Calculations on CoIr7 (space group Fm-3m) with DFT-r2SCAN yield an E_f of 0.0 eV per atom.

With DFT-r2SCAN, we obtain for ZrNiAl2 (space group Cmcm) an E_f of -0.7 eV per atom.

Calculations on C5H4NBr3 (space group #12) with r2SCAN+rVV10 yield an E_f of 0.0 eV per atom.

With r2SCAN+rVV10, we obtain for CsGeSbBr6 (space group #149) an E_f of -0.9 eV per atom.

With DFT-r2SCAN, we obtain for YScB12 (space group P4/mmm) an E_f of -0.4 eV per atom.

Calculations on Gd4RhIn (space group #216) with DFT-r2SCAN yield an E_f of -0.6 eV per atom.

Calculations on Rb2CuBr7 (space group #139) with r2SCAN+rVV10 yield an E_f of -0.9 eV per atom.

With r2SCAN+rVV10, we obtain for Na3LaAc2S6 (space group #12) an E_f of -2.1 eV per atom.